* BaPbHfSnO₆ in P4mm, No. 99, 1 + 1 superlattice: vdW-DF-cx (remark: doubtful: it includes the strain energy of another functional's geometry) E_f -2.56 eV/atom
* CsGeI₂Br in Pmmm, No. 47: DFT (PBEsol) E_f -1.05 eV/atom